* cobalt metal (Fm-3m), (100) face, Co termination above Co: r2SCAN meta-GGA local moment on the cobalt atoms nearest the surface 2.04 μB
* chalcopyrite In0.5Ga0.5P (I-42d): r2SCAN with HSE06 band edges p-type Fermi-level pinning energy relative to the valence band maximum -0.45 eV, n-type Fermi-level limit below the conduction band edge -0.34 eV
* CdSnGeAsP (P1), (01-2) surface, ending in Ge over Sn: r2SCAN meta-GGA vacuum work function 4.5 eV
* IGZO (R3m), point defect Rh_In: r2SCAN with HSE06 band edges ZPL energy for electron capture by the +1 charge state 1.64 eV, Franck-Condon shift dFC for capture of an electron by a center of charge +1 0.63 eV, mean phonon energy ħω for electron capture at q = +1 62 meV, lower limit of the Huang-Rhys parameter for electron capture at q = +1 10.1, classical energy barrier to non-radiative electron capture by the defect in charge state +1 0.41 eV, emission peak energy for radiative electron capture in charge state +1 1.01 eV
* intermetallic LaScGa2Al2 (P-3m1), (10-11) face, half a plane of Sc termination above Ga: r2SCAN meta-GGA mean in-plane tensile surface stress 0.8 N/m
* Al6C3N2 (R-3m), (01-12) face, N termination above 2 Al: r2SCAN meta-GGA vertical relaxation of surface nitrogen (negative towards the centre of the slab) 0.23 Å
* Ag6VF12 (R-3), (0001) surface, ending in 3 F over 3 F and 3 Ag: r2SCAN meta-GGA mean in-plane tensile surface stress 0.5 N/m
* Pb2B2O5 (P1), point defect Ni_Pb, 1a position with (x, y, z) = (0.75, 0.49, 0.17): r2SCAN with HSE06 band edges number of singly occupied orbitals in the 0 charge state 2, number of singly occupied orbitals in the -1 charge state 1
* anatase titanium(IV) oxide, H_i–N_O pair: r2SCAN meta-GGA (remark: the host may rearrange around N_O–H_i(+8); N_O–H_i(+8) may not be converged; the host may rearrange around N_O(+7); N_O(+7) may not be converged) association energy ((N_O–H_i)[8+] formed from N_O[7+] + H_i[1+], energy released on pairing) -0.19 eV
* B2 RuAl (Pm-3m), dilute Ca solute: r2SCAN meta-GGA (remark: it replaces Al) solution energy referenced to the solute chemical potential at saturation 2.33 eV, solute misfit volume 10.1 Å³ per solute atom, binding energy Eb of the most strongly bound adjacent solute–vacancy pair 0.63 eV
* KHg2(SO3)Cl3 (Cmc21): r2SCAN+rVV10 V/N 21 Å^3/atom
* D022 tantalum trialuminide, (101) face, Al termination above Al and Ta and, on the other side, Al termination above Ta: r2SCAN meta-GGA averaged surface energy E_surf 2.30 J/m^2, isotropic part of the mean tensile surface stress 1.8 N/m
* potassium sodium tin phosphide (K3Na2SnP3) (Cmce), point defect K_Na, defect on 8d at 0.24, 0, 0, under the growth conditions where it forms most easily: r2SCAN+rVV10 with HSE06 band edges energy of defect formation with the Fermi level at the gap centre 0.56 eV
* ordered AlSb0.5As0.5 (I-42d), point defect O_Sb: r2SCAN+rVV10 with HSE06 band edges (remark: further charges may be stable) trap level Et − Ev (1+/1-) 0.92 eV, trap depth Ec − Et (1+/1-) 0.91 eV
* Zn2Sn2Sb3As (C2), (001) face, half a plane of Sb termination above Zn: r2SCAN+rVV10 vertical relaxation of surface antimony (negative towards the centre of the slab) -0.15 Å
* chalcopyrite cadmium tin diarsenide (I-42d), dilute Cu dopant: r2SCAN+rVV10 (remark: it replaces Cd; with a chemical potential of -0.52 eV for the replaced atom) heat of solution with respect to the pure elemental solute 0.41 eV